First-principles data

Within N12, the (10-10) face of Hf3Co2Au3 in P-62m (18.0 Å thick film) is found to have a density of states within about 0.2 eV of the Fermi energy of 0.626 states/eV per atom.
Ga8Te3Se4S in P1 was studied in HSE06+D3(BJ), where its calculated widest DOS gap near the Fermi level EF equals 1.055 eV and its calculated E_LUMO − E_HOMO equals 1.055 eV.
The (110) face of Ag3SiTe4 in Pmn2_1 (11.3 Å thick film) was studied in HSE03, where its density of states within about 0.2 eV of the Fermi energy equals 0.486 states/eV per atom.
The (100) face of CaCu9Cd2 in P4/mbm (12.4 Å thick film) was studied in BEEF-vdW, where its work function Φ equals 4.53 eV.